TaNb2WC4 (11-20) surface (space group R3m, no. 160), 6.3 Å film | r²SCAN+SOC | electronic density of states near the Fermi level (within about 0.2 eV) 0.437 states/eV per atom
Ti6CuTe2, (10-10) film, about 12 Å thick (on the ordered crystal's own axes), with Zr for the outermost Ti | r²SCAN | electronic density of states near the Fermi level (within about 0.2 eV) 0.722 states/eV per atom | spin polarization near the Fermi level 15.59 % | maximum atom-resolved spin moment 0.719 μB
Ta4GeSi (space group P4/mcc), (101) surface, 3.9 Å film | r²SCAN+SOC | electronic density of states near the Fermi level (within about 0.2 eV) 0.779 states/eV per atom
AuIn2SnBi (space group P3m1), (11-20) surface, 6.8 Å film | HSE | electronic density of states near the Fermi level (within about 0.2 eV) 0.328 states/eV per atom